compound	symmetry	system	theory	computed band gap [eV]	experiment
RaCd$_{2}$Sb$_{2}$ (radium cadmium antimonide)	#164	-	HSE06	0.5	-
monoclinic scandium oxide	-	ε_[001] = -1.5%, uniaxial	HISS	6.1	unstrained Sc2O3 (bixbyite, Ia-3): band gap 6.3 eV